First-principles data

aluminum cluster (n = 4) on a bare RuAl(110) substrate, lowest in energy among the heaped or upright isomers
functional: DFT-PBEsol
closest Al···Al contact within the cluster: 2.56 Å
closest contact with a surface Ru atom: 2.39 Å
net atomic charge summed over the cluster, Bader method: 2.56 e
net Hirshfeld spin moment of the cluster: 0.0 μ_B
adhesion energy of the cluster to the support, without cluster relaxation energy (positive = attractive): 10.38 eV